First-principles data

Crystal & Symmetry & Method & Fröhlich coupling constant α for electrons & Binding energy of the electron polaron [meV] & Polaron mass for electrons [m_0] & Hole Fröhlich coupling constant & Hole-polaron binding energy E$_b$ [meV] & Mean longitudinal optical phonon energy [meV] \\
\hline
ZnO & P6$_3$mc, No. 186 & DFT (r2SCAN) & 0.704 & 49 & 0.22 & 2.14 & 153 & 69 \\